Computed values

Task: estimate the GLLB-SC result for chalcopyrite ZnSiAs2 in I-42d.
Answer: effective mass of electrons 0.37 m_0

Task: estimate the TASK result for Pb3Mg2Se3TeS in Imm2.
Answer: effective mass of electrons 0.31 m_0

Task: estimate the r2SCAN+D3(BJ)-ATM result for Rb2SnBr2Cl4 in I4/mmm.
Answer: effective mass of electrons 0.44 m_0

Q: What does DFT (PBEsol) give for Zr2HfSiO8 in I-4 (remark: doubtful: two programs disagree under PBEsol)?
A: The effective mass of electrons is 2.57 m_0.

Q: What does hybrid DFT (HSE06) give for rutile-type ZrO2 (remark: doubtful)?
A: The effective mass of electrons is 0.79 m_0.

Q: What does DFT (PBEsol) give for Ga3AlBi4O12 in P2?
A: The effective mass of electrons is 0.34 m_0.

Q: What does DFT (PBEsol) give for Ag2MgSiSSe3 in Cm?
A: The effective mass of electrons is 0.14 m_0.

Q: What does DFT (LDA) give for SnGeO3 in P21/c?
A: The effective mass of electrons is 0.56 m_0.